Simulation summary

cubic B6Co21Mn2 (Fm-3m), Zn-on-Co substitution (3-fold site), site fraction 1/21 / HSE06 hybrid DFT (remark: doubtful: it includes the strain energy of another functional's geometry) / ΔE_sub: -0.1 eV
rhombohedral CGaTi2 (R3m), B-on-C substitution, site fraction 1/7 / HSE06 hybrid DFT / ΔE_sub: 1.5 eV
tetragonal Ge2LuO8Ta (I-4), N-on-O substitution (site 2 of 2), site fraction 1/16 / r2SCAN meta-GGA / ΔE_sub: 4.6 eV
RhPCl2, Si substituting for P in a sheet, 1 in 9 / GGA-PBEsol / ΔE_sub: 1.0 eV
LaRu2Ga2 (I4/mmm), Pt substituting for Ru, 1 in 10 / BEEF-vdW (remark: doubtful: it includes the strain energy of another functional's geometry) / ΔE_sub: -1.7 eV
Ti2IrAl3 (P63/mmc), Co substituting for Ir, 1 in 6 / r2SCAN meta-GGA / ΔE_sub: 1.5 eV
TiCr3C2Si2 (P3m1), N substituting for C (next to 3 Cr and 3 Ti), 1 in 8 / OFR2 (remark: doubtful: it includes the strain energy of another functional's geometry) / ΔE_sub: -1.4 eV
hexagonal MnCoGe (P63/mmc), Au substituting for Mn, 1 in 12 / r²SCAN+rVV10 / ΔE_sub: 1.6 eV